Simulation summary

AlN (P63mc), cleavage through a sheet of Zn on Al sites in the (10-10) plane, wurtzite structure, 1.62 Zn per nm² or 1 per 4 primitive cells of the plane, neutral cell, cut between atomic planes 1.79 Å apart, with Al and N outermost on both sides / PBEsol on rescaled r2SCAN geometries (remark: not checked against measurements; may depend on the slab's thickness) / relaxed ΔW_sep per Zn atom (bulk-to-surface E_seg, negative if embrittling): -1.45 eV / relaxed (W_sep − W_sep,pure)/W_sep,pure: -8.0 % / Griffith work of fracture after relaxation (both fracture surfaces together): 4.32 J m-2